Simulation summary

| Formula | Symmetry | Case | Theory | Result |
|---|---|---|---|---|
| NbSeTe | P-6m2 | substitutional bismuth impurity at the selenium site (Bi_{Se}) (site 1 of 2), 1 in every 12 substituted | PBE+D3(BJ) | substitution energy 1.82 eV |
| Ge2P2Te | P-3m1 | - | PBE+D3(BJ) | lattice constant a 3.600 Å; lattice constant c 10.02 Å; density 4.944 g/cm³; mean distance to the nearest neighbour 2.438 Å; mean spacing of the layers 10.02 Å |
| ordered Sn0.25Ge0.75(11-20) slab | P3m1 | film thickness: 8.3 Å, termination: H | DFT (PBEsol) | calculated smallest direct gap 1.210 eV |
| Co2GaAl2 | P3m1 | substitutional silicon impurity at the aluminum site (Si_{Al}) (6-fold site), 1 in every 12 substituted | DFT (PBEsol) | lattice constant a 3.960 Å; lattice constant c 4.839 Å; mean distance from the doped site to its 6 nearest neighbours 2.324 Å; change in volume per atom -0.776 % |